According to PBEsol, AlGaP2 (aluminum gallium phosphide) (P-4m2, #115) (P-4m2 chemical order, 67% hetero-pairs) has a relative energy vs. the P-4m2 ordering with 22% heteroatomic pairs of 2.539 meV atom⁻¹.